Calculated properties

crystal & system & method & remark & Fermi contact term for ⁶⁹Ga [MHz] & Ga-69 dipolar hyperfine constant A$_{dip}$ (A∥ = A$_{iso}$ + 2A_dip) [MHz] \\
\hline
GaN & germanium atom occupying a gallium lattice site neighboring the nitrogen vacancy, charge +1, spin 1/2, about C3v symmetry, nucleus: Ga with 4 N at 1.94 to 1.97 Å, 3.23 Å from the atom with the most spin, mean of 3 alike & DD-PBE0 on HSE06 geometries & the isotropic part lacks core polarization & 35.4 & 3.77 \\